DFT results

## Al8 As7 Sb1 [F4̄3m], phosphorus substituting for arsenic, ordered alloy, 24g, Al×4 at 2.47 Å on average
HSE06 results
nearest-neighbor P-Al distance (charge state 0): 2.39 Å
magnitude of the P displacement from its lattice site for defect charge 0: 0.00 Å